HSE run on tetragonal AgAlLaY (P4mm) finished: DOS within ~0.2 eV of EF = 0.557 states/eV per atom, average Fermi velocity = 3.937 10⁵ m/s
PET-OMat-S (machine-learned potential) run on Cr5Pt (Cmmm) finished: lowest optical phonon frequency at Γ (imaginary shown as negative) = 59.11 cm-1
r²SCAN run on orthorhombic cadmium stannate (Pbam), biaxial ε∥ = -1.2%, (100) plane finished: E_strain = 2.889 meV atom⁻¹, half-trace of the in-plane stress tensor (compression negative) = -3.078 GPa
r²SCAN run on rhombohedral ordered In0.2Ga0.8Sb (R3m), at 6 GPa finished: lowest optical phonon frequency at Γ (imaginary shown as negative) = 25.11 cm-1
GGA-PBEsol run on orthorhombic Ba2CdO3 (Immm) finished: volume per atom = 18 Å³/atom
GGA-PBEsol run on monoclinic MoTa4Ti (C2/m), uniaxial [100] strain of +1.5% finished: DOS within ~0.2 eV of EF = 1.320 states/eV per atom, E_strain = 2.093 meV atom⁻¹, tension-positive uniaxial stress = 2.536 GPa
r2SCAN+D3(BJ) run on MgCu2SiS4 (I-42m) finished: direction-averaged hole mass mh (harmonic mean) = 0.745 m0
GGA-PBEsol run on Ba2Ag5LaSe5S (Cm) finished: formation enthalpy = -1.0 eV atom⁻¹
r²SCAN run on cubic HfNiPtZn (F-43m) finished: lowest optical phonon frequency at Γ (imaginary shown as negative) = 108.5 cm-1
HSE run on BaBi2Al2O7 (R32), +1.5% biaxial strain in the (0001) plane, other dimensions held finished: calculated minimum direct band gap = 4.800 eV, E_strain = 3.916 meV atom⁻¹, half-trace of the in-plane stress tensor (compression negative) = 2.285 GPa
GGA-PBEsol run on SrPt3Si2 (P6/mmm), on the lattice of SrPt3Ga2 finished: lowest optical phonon frequency at Γ (imaginary shown as negative) = -70.84 cm-1
r²SCAN run on KNa3O2 (P-4m2) finished: direction-averaged hole mass mh (harmonic mean) = 4.336 m0